According to DFT-r2SCAN, amorphous Hf67Al33 oxynitride with 14% N (remark: a learned potential made the glass) has a static relative permittivity ε_r of 16.3.
According to DFT-HSE06, amorphous Mg50Si50 oxynitride with 38% N (remark: a learned potential made the glass) has a calculated E_gap (incl. tail states) of 4.09 eV.
According to r2SCAN with HSE06's shift, amorphous Hf0.8Al0.2Ox (remark: a learned potential made the glass) has a calculated Tauc gap energy E_T of 5.49 eV and a refractive index (633 nm) of 2.037.
At the r2SCAN+rVV10 level, amorphous La30Hf26Ta22Y22 oxide (remark: a learned potential made the glass) shows a ρ of 7.358 g/cm3, a Young's modulus of 109 GPa, an average coordination number of the cations of 6.55, a mean bond length ⟨d⟩ of 2.260 angstrom and an energy of formation ΔE_f of -3.65 eV/atom.
According to DFT-r2SCAN, amorphous As0.36S0.31Sb0.2In0.13 (remark: a learned potential made the glass) has a static relative permittivity ε_r of 26.0.
According to r2SCAN+rVV10, amorphous C44H20N18Si18 at 2.474 g/cm³ (remark: a learned potential made the glass) has a Young's modulus of 214 GPa, an average CN of 3.39, a mean bond length ⟨d⟩ of 1.640 angstrom, an energy of formation ΔE_f of -0.119 eV/atom and a pressure P of 2.5 GPa.
At the DFT-r2SCAN level, amorphous Ge0.4Te0.31Ga0.16S0.13 (remark: a learned potential made the glass) shows a static relative permittivity ε_r of 24.2.
According to r2SCAN+rVV10, amorphous La35Zr30Si20Hf15 oxide (remark: a learned potential made the glass) has a ρ of 5.831 g/cm3, a Young's modulus of 104 GPa, an average coordination number of the cations of 6.17, a mean bond length ⟨d⟩ of 2.217 angstrom and an energy of formation ΔE_f of -3.60 eV/atom.
At the r2SCAN+rVV10 level, amorphous Si78Al22 oxide (remark: a learned potential made the glass) shows a ρ of 2.358 g/cm3, a Young's modulus of 78.6 GPa, an average coordination number of the cations of 4.01, a mean bond length ⟨d⟩ of 1.648 angstrom and an energy of formation ΔE_f of -3.00 eV/atom.
According to DFT-r2SCAN, amorphous Hf58La34Al8 oxide (remark: a learned potential made the glass) has a static relative permittivity ε_r of 20.3.
At the r2SCAN+rVV10 level, amorphous SiNH (atomic ratio Si:N:H = 59:15:26, ρ = 2.292 g/cm³) (remark: a learned potential made the glass) shows a Young's modulus of 102 GPa, an average CN of 3.80, a mean bond length ⟨d⟩ of 2.139 angstrom, an energy of formation ΔE_f of -0.104 eV/atom and a pressure P of 2.6 GPa.
At the r2SCAN with HSE06's shift level, amorphous Hf62La38 oxynitride with 47% N (remark: a learned potential made the glass) shows a calculated Tauc gap energy E_T of 3.20 eV and a refractive index (633 nm) of 2.390.
At the r2SCAN+rVV10 level, amorphous Ge0.42Se0.34Sb0.24 (remark: a learned potential made the glass) shows a ρ of 5.234 g/cm3, a Young's modulus of 35.6 GPa, an average CN of 3.15, a mean bond length ⟨d⟩ of 2.574 angstrom and an energy of formation ΔE_f of -0.0249 eV/atom.
At the r2SCAN+rVV10 level, amorphous Al40Zn39Sn21 oxide (remark: a learned potential made the glass) shows a ρ of 5.012 g/cm3, a Young's modulus of 125 GPa, an average coordination number of the cations of 4.78, a mean bond length ⟨d⟩ of 1.941 angstrom and an energy of formation ΔE_f of -2.30 eV/atom.
At the DFT-r2SCAN level, amorphous Zn0.57Ga0.32Sn0.11O1.27 (remark: a learned potential made the glass) shows a static relative permittivity ε_r of 12.8.
At the r2SCAN with HSE06's shift level, amorphous Al0.5Ta0.31Y0.19O1.81 (remark: a learned potential made the glass) shows a calculated Tauc gap energy E_T of 5.01 eV and a refractive index (633 nm) of 1.915.
According to r2SCAN+rVV10, amorphous Te-Si (10 at.% Si, balance Te) (remark: a learned potential made the glass) has a ρ of 5.342 g/cm3, a Young's modulus of 17.9 GPa, a mean bond length ⟨d⟩ of 2.731 angstrom and an energy of formation ΔE_f of 0.0931 eV/atom.
At the DFT-r2SCAN level, amorphous Si0.39Ge0.35B0.26O1.87 (remark: a learned potential made the glass) shows a static relative permittivity ε_r of 4.41.
At the r2SCAN+rVV10 level, amorphous Te0.67Ga0.25Se0.08 (remark: a learned potential made the glass) shows a ρ of 5.345 g/cm3, a Young's modulus of 22.6 GPa, an average CN of 2.82, a mean bond length ⟨d⟩ of 2.671 angstrom and an energy of formation ΔE_f of -0.179 eV/atom.
At the DFT-r2SCAN level, amorphous Si0.69Al0.2Zr0.11O1.9 (remark: a learned potential made the glass) shows a static relative permittivity ε_r of 5.34.
At the a learned potential level, amorphous La51Si49 oxynitride with 40% N shows a ρ of 4.926 g/cm3, a total atomic number density of 68.23 atoms/nm³ and an average coordination number of the cations of 5.565.
According to r2SCAN+rVV10, amorphous InGaZnOx (In:Ga:Zn = 44:28:28) (remark: a learned potential made the glass) has a ρ of 6.140 g/cm3, a Young's modulus of 102 GPa, an average coordination number of the cations of 4.94, a mean bond length ⟨d⟩ of 2.051 angstrom and an energy of formation ΔE_f of -1.78 eV/atom.
At the DFT-r2SCAN level, amorphous Ge17Se57S20Te6 (remark: a learned potential made the glass) shows a static relative permittivity ε_r of 7.61.
At the DFT-r2SCAN level, amorphous Sn0.39In0.31Si0.3O1.85 (remark: a learned potential made the glass) shows a static relative permittivity ε_r of 11.0.